Computed values

Task: estimate the r²SCAN result for C on Si's site next to interstitial H in α-quartz SiO2 (P3221) (net spin 0 μB at charge +1 and 1 μB at charge 0, in a metastable form at charge 0) (remark: one charge is never the lowest (negative U); such energies were too low in their lab check).
Answer: vertical luminescence energy for conduction-band electron capture, initial defect charge +1 0.43 eV, E_opt (vertical), electron photoionization to the conduction band from charge 0 5.05 eV, Eem^vert (h⁺ capture, initial q = 0) 1.56 eV and vertical photoionization energy for hole emission from charge state +1 6.18 eV

Q: What does PBEsol on HSE06 geometries give for the Si–Zr complex (Si_Hf–Zr_Hf) in ferroelectric orthorhombic hafnia (charge -1, spin 1/2, about C1 symmetry, nucleus: O with 1 Si at 1.68 Å and 2 Hf at 2.17 to 2.22 Å, 1.68 Å from the atom with the most spin) (remark: the electron may be partly the host's own; the sign means little, as η is near 1)?
A: The e²qQ/h for ¹⁷O is 3.00 MHz.

Task: estimate the r²SCAN+rVV10 result for monoclinic P21/c ZrO2 co-doped with La (12.5%) and W (6.25%) on the cation sublattice (σ = 0, single SQS configuration, Zr26La4W2O64) (remark: not checked against measurements; the monoclinic phase is strongly distorted).
Answer: pseudocubic lattice parameter, shortest axis 5.173 Å, median of the three pseudocubic lattice parameters 5.221 Å and largest pseudocubic lattice parameter 5.466 Å

Task: estimate the optB88-vdW//rev-vdW-DF2 result for Rh(acac)3* → Rh(acac)2* + acac* on CO-modified Rh(111) (CO coverage 5.7 nm⁻²) (1.57 nm² cell, acac: acetylacetonate) (remark: the same calculation in rev-vdW-DF2 missed its lab check on clean surfaces' barriers; the saddle has no imaginary mode on a rigid slab; DFT didn't follow the whole path).
Answer: Ea from the adsorbed reactant 1.37 eV

Task: estimate the RPBE result for germanium monotelluride (R3m) (polar rhombohedral structure, in compression along [2-1-10], other stresses relaxed).
Answer: true compressive stress at 0.8% compression 0.48 GPa, true compressive stress at 2% compression 1.07 GPa, true compressive stress at 4% compression 2.04 GPa, true compressive stress at 6% compression 2.70 GPa, true compressive stress at 6.5% compression 2.83 GPa and true compressive stress at 7% compression 2.97 GPa

Task: estimate the rev-vdW-DF2 result for an ordered monolayer of the phosphonic acid C6H7O3P (R-PO(OH)2 → RPO3H* + H*, R = phenyl, H* on a surface anion) on unpassivated (010) face of β-Ga2O3 (grafting density 1.46 molecules/nm², 1 per simulation cell) (remark: this kind of calculation missed its lab check; such changes were mostly too negative; protons moved, so the layer isn't quite the equation's product).
Answer: surface-dipole contribution to the work function change on coating (vacuum-level step, no band bending) 0.68 eV

Q: What does r²SCAN give for the Cd–H complex (Cd_In–H_i) in zincblende indium(III) phosphide (F-43m) (charge state 0) (remark: such values missed their lab check, which had only other elements; one k-point can split like atoms by about 0.3 eV)?
A: The initial-state shift in P 2p core-electron binding energy (ΔCEBE) from its perfect-crystal value, for a single atom 2.5 Å from the defect center is 0.39 eV, the initial-state P 2p BE shift vs. the perfect crystal (avg. of 3 atoms, 2.8 Å from defect center) is -0.17 eV, the initial-state In 3d BE shift vs. the perfect crystal (avg. of 3 atoms, 3.9 Å from defect center) is 0.07 eV, the initial-state In 3d BE shift vs. the perfect crystal (avg. of 4 atoms, 4.2 Å from defect center) is -0.04 eV and the initial-state In 3d BE shift vs. the perfect crystal (avg. of 3 atoms, 4.6 Å from defect center) is -0.06 eV.

Q: What does HSE give for near-interfacial V_O in an amorphous La2O3/HfO2 bilayer, both layers amorphous (4.3 Å from interface 1 in a-HfO2, coordinated by 3 Hf) (remark: one site in one model; a nearby site is lower; a lower state of another sort isn't counted; includes a wider rearrangement of the stack; a lower structure may be missing; this method missed its lab check)?
A: The Fermi level above the amorphous La2O3 VBM at which charge states +2 and +1 have equal formation energy is 2.51 eV, the energy from the +2/+1 transition level up to the amorphous La2O3 CBM is 2.21 eV, the Fermi level above the amorphous HfO2 VBM at which charge states +2 and +1 have equal formation energy is 3.19 eV and the energy from the +2/+1 transition level up to the amorphous HfO2 CBM is 2.37 eV.

Task: estimate the HSE result for Mg on Ga's site next to Mn on Ga's site in wurtzite GaN (P63mc) (in its lowest form at each charge) (remark: not checked against measurements).
Answer: relaxation volume ΔV_rel of the 0 charge state 2.1 Å3, strain derivative of the formation energy in charge state 0 under tensile biaxial strain in the (001) plane -91 meV/%, minimum ∂E_form/∂ε over orientations, uniaxial tension along [100] with lateral relaxation, charge state 0 -69 meV/% and maximum ∂E_form/∂ε over orientations, uniaxial tension along [100] with lateral relaxation, charge state 0 -12 meV/%

Q: What does r²SCAN give for an In atom (bonded to 5 O; 3.12 Å from the defect) at interstitial H (charge -1; as H on metal; nearest metals Ga at 1.6 Å, In at 2.9 Å, In at 3.1 Å, Zn at 3.2 Å and In at 3.3 Å) in amorphous oxide with a metal composition of In:Ga:Zn = 10:1:1 (remark: such values missed their lab check, which had only other elements; a learned potential made the glass; the structure isn't a minimum in HSE06; usually not the lowest form at this charge; the sign means little, as η is near 1)?
A: The ¹¹⁵In C_Q is -84 MHz and the quadrupolar asymmetry is 0.97.

Q: What does r²SCAN give for molybdenum (210) (Im-3m) (Mo atom 1.29 Å beneath the outermost atom of a slab with a stepped cut, thickness 15.5 Å, in-plane cell 3.15 Å × 14.09 Å) (remark: r2SCAN probably overstates the clean faces' magnetism)?
A: The net Bader charge is -0.10 e and the shortest Mo-Mo interatomic distance is 2.634 Å.

Task: estimate the HSE06 at r²SCAN's lattice result for substitutional F in carbon (Fd-3m) (C1-symmetric defect with net charge -2).
Answer: length of the defect's F-C bond 1.296 Å